strontium-doped ZrO<sub>2</sub> in the polar Pca2_1 phase, Sr on 3.12% of cation sites with compensating V_O on 1.56% of O sites, biaxially strained (+3%) (001) film, single Zr<sub>31</sub>SrO<sub>63</sub> SQS, coherent polarization reversal by exchange of the polar and nonpolar spacer layers by DFT-LDA (remark: not checked against measurements) → energy of the reversed state relative to the start, with the dopants left in place 12.2 meV per formula unit, spontaneous polarization (half the charge switched along c) 41.9 μC/cm²
Al in place of one N atom 0.8 Å below the N-terminated ε-TaN(10-11) surface, Al does not stay on-site when relaxed by RPBE on rescaled rev-vdW-DF2 geometries (remark: the same calculation in rev-vdW-DF2 missed its lab check on pure metals) → substitution energy (Al taken from solid Al, N returned to gaseous NH3 minus 3/2 H2) 0.94 eV, segregation energy (from the like site 4.8 Å deep, negative if this site is favored) -6.38 eV
interstitial hydrogen in amorphous indium zinc oxide (In:Zn = 2:1), 168-atom supercell, sample 8, E<sub>F</sub> at the CBM, referenced to ½H<sub>2</sub> by HSE06 (relaxed in HSE06) (remark: a learned potential made the glass; not checked against measurements) → formation energy at the most stable site (charge -1, counting only the hydride at -1) 1.07 eV, formation energy at the most stable site (charge -1, as a hydroxyl beside two trapped electrons) 0.37 eV
TiC in Fm-3m, dissolved Zn, rich limits set by the pure elements or spontaneous vacancies, ignoring other compounds by r²SCAN (remark: not checked against measurements) → equilibrium activation energy of diffusion as an interstitial, from its most stable site (Ti-rich) 5.67 eV, equilibrium activation energy of diffusion as an interstitial, from its most stable site (C-rich) 4.87 eV
OH⁻ attack on a SiF<sub>3</sub>-SnH<sub>3</sub> cluster representing SiGeSn with Si–Sn bond rupture in aqueous medium, 3 added explicit waters, c(etchant) = 1 mol/L, along the associative path by r²SCAN-D4/SMD//B3LYP-D4 (remark: this method missed its lab check; in ωB97M-V/SMD it lies below a neighboring minimum, so is no barrier from that side) → Gibbs energy of the fourth transition state relative to the separated reactants (H transfer, 25 °C) -85.8 kJ/mol
pristine monoclinic HfO<sub>2</sub>(-111), surface O atom (bonded to 2 Hf, and to Al of the adsorbate; level with the adsorbate-free surface's top heavy atom) beside intact adsorbed AlEt3, surface coverage 0.76 nm⁻² by r²SCAN+rVV10 → shortest bond length O-Hf 2.02 Å, longest bond length O-Hf 2.11 Å, bond length O-Al (to the adsorbate) 1.78 Å
gas-phase reaction PH2(tBu) → PH3 + Me2C=CH2 by CCSD(T)//PBE0-D3(BJ) (remark: not checked against measurements) → reaction enthalpy at 298 K 83.3 kJ/mol
a-InGaZnO<sub>4</sub> (cooling rate 270 K/ps), Ga atom (bonded to 4 O; 3.82 Å from the defect) at interstitial H (charge +1; as a hydroxyl; nearest metals Ga at 2.4 Å, Zn at 2.6 Å, Ga at 2.6 Å, In at 2.7 Å and In at 2.7 Å) by HSE06 on r²SCAN geometries (remark: such values missed their lab check; a learned potential made the glass) → quadrupole coupling C_Q of ⁷¹Ga 16.2 MHz
zinc-blende ZnTe, Sb substituting for Te by HSE → distance from the Sb atom to its nearest neighbour, Zn (charge 0) 2.56 Å, displacement of the Sb atom from the lattice site (charge 0) 0.05 Å
zinc-blende indium phosphide, Cd substituting for In by r²SCAN+rVV10 with HSE06 band edges + a hydrogenic model with r²SCAN's band mass (remark: this method missed its lab check) → transition level above valence band (0/-1) 0.04 eV, transition level below conduction band (0/-1) 1.37 eV; vs observed: InP (F-43m): defect level above the valence band 0.057 eV (for Cd, acceptor), defect level above the valence band 56 meV (for Cd, shallow acceptor)
decomposition of surface-bound SiH<sub>4</sub> to surface-bound SiH<sub>3</sub> and H on Mo(110) with 7.1 coadsorbed F atoms per nm², slab area 1.12 × 10⁻¹⁴ cm² per cell by harmonic transition-state theory on r²SCAN+rVV10//rev-vdW-DF2 (remark: the same calculation in rev-vdW-DF2 missed its lab check on clean surfaces' barriers; the layer rearranges into a higher form than its reference, and a lower one may exist; an adsorbed state may be short-lived) → log10 of the backward rate constant in s⁻¹ (300 °C, per site at unit coverages) 11.3
2H-MoS<sub>2</sub> (P63/mmc) with a substitutional Nb_Mo density of 3.7×10²⁰ cm⁻³ (2% of the Mo sublattice), bulk layered compound, periodic impurities in the neutral charge state, lattice vectors from r2SCAN+rVV10 before doping, SOC off by LAK on r²SCAN+rVV10 geometries (remark: the same calculation in HSE06 missed its lab check) → calculated change in the band gap (undoped host with as many holes in jellium) 0.002 eV, optical effective mass (undoped host with as many holes in jellium) 0.781 m_e, unscreened plasma energy (undoped host with as many holes in jellium) 0.807 eV
F/a-Al<sub>2</sub>O<sub>3</sub> at 7.2 F atoms nm⁻², surface Al atom (bonded to F and 3 O; 1.6 Å below the adsorbate-free surface's top heavy atom) beside intact adsorbed HCl, surface coverage 0.90 nm⁻² by HSE06 ΔSCF on r²SCAN+rVV10 geometries (remark: its lab check passed, but had no case like this; one small patch, and a learned potential made the glass; the surface is metastable, as it has a lower form; its calibration, in a metal, may not carry over; a bond of the surface opens) → core-level Al 2p3/2 binding energy (from the vacuum level of the adsorbate-free surface, calibrated to one measured line) 81.05 eV
gas-phase release of a singly charged chlorine cation from BOCl⁺ to form BO by ωB97M-V//ωB97X-D3(BJ) (remark: not checked against measurements) → dissociation energy at 0 K 5.93 eV
gaseous CBr3I, name: tribromoiodomethane by B2GP-PLYP-D3(BJ)//ωB97X-D3(BJ) (remark: not checked against measurements; the ion is at best metastable) → adiabatic ionization energy (the cation is rearranged) 9.43 eV
process H<sub>2</sub>O<sub>2</sub> + Ge(OH)<sub>3</sub>(OGeF<sub>2</sub>(OH)) → GeF<sub>2</sub>(OH)(OOH) + Ge(OH)<sub>4</sub> in the aqueous phase, purely implicit solvation in pure water, undissociated molecules at 1 M by PBE0-D3(BJ)/SMD//B3LYP-D4 (remark: checked against only a few measurements) → Gibbs energy of reaction at 25 °C 25.5 kJ/mol
interstitial F segregated to the RuAl(110)/TiN(111) interface with Ti termination of the TiN, solute coverage 1 atom per 1.64 nm², 13:21 coincidence cell, 11.3° rotation, TiN strained 1.7% and -1.2% by RPBE (remark: the same calculation in r2SCAN missed its lab check; an idealized interface, with no sites tried inside the TiN; the conductor would break within itself first) → Rice-Wang change in the work of separation per solute atom (negative if embrittling) (solute on the TiN fracture surface) -3.41 eV
amorphous In-Ga oxide (In:Ga = 1:1), In atom (bonded to 6 O at 2.10 to 2.37 Å), defect-free, quenched sample 3 by r²SCAN with semicore states (remark: such values missed their lab check, which had only other elements; a learned potential made the glass) → quadrupole coupling C_Q of ¹¹⁵In 202 MHz
4H-silicon carbide, carbon divacancy (V<sub>C</sub>–V<sub>C</sub>), first defect on the hexagonal (h) and second on the cubic (k) C site, net magnetic moment 1 μB when the charge is +3 and 0 μB when it is +2 by HISS (remark: the pair isn't bound at some charges; one vibration describes it poorly; such values missed their lab check) → Huang Rhys factor (charge +3, from the geometry of charge +2) 25, effective phonon energy (charge +3, along the +3/+2 configuration coordinate) 24 meV, Huang Rhys factor (charge +2, from the geometry of charge +3) 16, effective phonon energy (charge +2, along the +3/+2 configuration coordinate) 44 meV
LaPd<sub>2</sub>Al<sub>2</sub> in P4/nmm, #129, DFT-r2SCAN optimised crystal structure by r²SCAN + Boltzmann transport with a constant mean free path (remark: this method missed its lab check; the mean Hall coefficient's sign depends on the scattering that is assumed; the bands' parts of the mean Hall coefficient nearly cancel, so unequal scattering could change even its sign; so anisotropic that a polycrystal's value can lie far from the mean) → ordinary weak-field Hall coefficient at 295 K (negative if electron-like) (field along a) -1.06 ×10⁻¹⁰ m³/C, ordinary weak-field Hall coefficient at 295 K (negative if electron-like) (field along c) 0.749 ×10⁻¹⁰ m³/C, ordinary weak-field Hall coefficient at 295 K (negative if electron-like) (averaged over directions) -0.455 ×10⁻¹⁰ m³/C
solid Zn(C8H16NS2)2 (C8H16NS2 has SMILES CCCN(C(=S)[S-])C(C)CC), type: molecular crystal, space group: P21/c, Z (primitive): 4, model: ordered (actual crystal disordered) by rev-vdW-DF2 → density 1.392 g/cm³, lattice constant along the unique axis 11.843 Å, lowest optical phonon wavenumber at Γ 26 cm-1
(100)-cut slab of B1-MgO (Fm-3m) with 4 cationic layers and vacuum on both sides, clean surface by one-shot HSE06 on r²SCAN+rVV10 orbitals and geometries (remark: this method missed its lab check; the k-mesh can miss a band edge) → ionisation energy (from the bulk band edge, mean of both faces) 6.24 eV
O vacancy in the vicinity of the a-InGaZnO<sub>4</sub>/a-SiO<sub>2</sub> interface, 6.4 Å into the amorphous InGaZnO4 from interface 1, total charge +1, reaction: H in the O vacancy → the vacancy + H on a nearby anion by r²SCAN (remark: one path at one site in one model; not checked against measurements) → forward barrier 1.09 eV, reverse barrier 0.92 eV, reaction energy (final less initial state) 0.18 eV
wurtzite AlN with O on 6.25% of the anion sites and compensating vacancies on 2.08% of the cation sites, stress-free, Al47N45O3 cell by DFT-LDA → static permittivity perpendicular to c (at fixed strain) 7.85, static permittivity along c (at fixed strain) 9.63